Calculated properties

At the DFT-HSE06 level, InGeP (P6₃mc, no. 186) ((112̄0) biaxial strain, ε = -1.5%) shows an average DOS within approximately ±0.2 eV of the Fermi level of 0.332 states/eV per atom. According to r2SCAN+SOC, SiSTe (P2/m) has an average DOS within approximately ±0.2 eV of the Fermi level of 0.150 states/eV per atom. At the DFT-r2SCAN level, LaCoAl₆ (P4/mmm, no. 123) shows an average DOS within approximately ±0.2 eV of the Fermi level of 0.395 states/eV per atom. According to r2SCAN+rVV10, Y₂Ag₂Cd₃ (C2/m, no. 12) has an average DOS within approximately ±0.2 eV of the Fermi level of 0.585 states/eV per atom. According to DFT-PBEsol, NbW (Amm2, no. 38) has an average DOS within approximately ±0.2 eV of the Fermi level of 0.615 states/eV per atom. According to DFT-HSE06, PtAg₃ (P6₃/mmc, no. 194) (unrelaxed symmetry: Cmcm) has an average DOS within approximately ±0.2 eV of the Fermi level of 0.247 states/eV per atom and a total energy with respect to the I4/mmm structure of 133.4 meV per atom. At the DFT-r2SCAN level, Zr₆CrAs₂ (P6̄2m, no. 189) (at a pressure of 10 GPa) shows an average DOS within approximately ±0.2 eV of the Fermi level of 0.722 states/eV per atom. According to DFT-PBEsol, Rh2Co2PtAl5 (C2/m) has an average DOS within approximately ±0.2 eV of the Fermi level of 0.374 states/eV per atom.